First-principles data

## InGaN2 in Cm, +1.6% uniaxial strain along [100], other dimensions held
PET-OMat-S (machine-learned potential) results
E_strained − E_unstrained: 2.567 meV per atom
stress along the uniaxial loading direction (positive for tension): 3.694 GPa

## InGaAlN3 in P3m1
DFT (LDA) results
electron effective mass m*: 0.15 m₀

## AlNiMn in P6_3/mmc, +2% uniaxial strain along [1-100], other dimensions held
PET-OMat-S (machine-learned potential) results
E_strained − E_unstrained: 3.859 meV per atom
stress along the uniaxial loading direction (positive for tension): 4.799 GPa

## ordered Hf0.5Zr0.5GeO4 in I-4, on the lattice of HfZrSi2O8
PBEsol+U results
electron effective mass m*: 0.86 m₀